First-principles data

Mn at the Σ3 (111)[1-10] symmetric tilt grain boundary in bcc Mo (one solute atom per 0.69 nm²) was studied in RPBE (remark: only its sign in r2SCAN was checked against measurements), where its ΔW_sep per solute atom (Rice-Wang), solute at the most stable site of either fracture surface, negative for embrittlement equals 0.23 eV. O at the Σ13 (431) symmetric tilt grain boundary about [-111] in fcc Cu (one segregated atom for every 0.98 nm² of boundary) was studied in DFT-PBEsol (remark: only its sign in r2SCAN was checked against measurements), where its ΔW_sep per solute atom (Rice-Wang), solute at the most stable site of either fracture surface, negative for embrittlement equals -0.98 eV.